Compound	Case	Functional	Remark	Binding energy of F referenced to interstitial F (8.6 Å into Si0.25Ge0.75), Fermi energy at the VBM of Si0.25Ge0.75, positive = bound [eV]
O vacancy with added F near the interface of SiO2 on relaxed Si0.25Ge0.75(001)	d_int = 0.0 Å (in a-SiO2, from interface #1)	r²SCAN	one site in one model; not checked against measurements	1.41